Computed values

compound & space group & case & theory & remark & result \\
\hline
an extra Mg atom in amorphous MgAl2O4 & - & Fermi level at mid-gap & HSE06 on r2SCAN geometries & not checked against measurements; a learned potential made the glass & most stable charge state 2 e \\
an extra Al atom in organosilicate glass (SiCOH) with two methyl groups to three Si & - & Fermi level at mid-gap & DD-PBE0 on r2SCAN geometries & not checked against measurements; the glass is a bond-switching model & most stable charge state 1 e \\
additional In atom in organosilicate glass (SiCOH) containing one CH3 group for every three Si & - & EF halfway between the valence and conduction band edges & DD-PBE0 on r2SCAN geometries & not checked against measurements; the glass is a bond-switching model & most stable charge state 1 e \\
hexagonal SiC & P6₃mc & C-site B impurity at the basal 90° Shockley partial dislocation with Si core, 4H polytype, Burgers vector 1/3⟨1-100⟩, line along ⟨11-20⟩, glide plane (0001), core structure: glide set, with the single-period reconstruction, one defect per 12.3 Å of line & HSE06 on r2SCAN geometries & not checked against measurements & stable q (core site, EF − EV = Eg/2) -1 e; stable q (bulk site, EF − EV = Eg/2) -1 e; (+1/-1) transition level above the bulk valence band maximum for the defect at the dislocation core 1.54 eV; (+1/0) transition level above the bulk valence band maximum for the defect in bulk material 0.01 eV; (0/-1) transition level above the bulk valence band maximum for the defect in bulk material 0.59 eV \\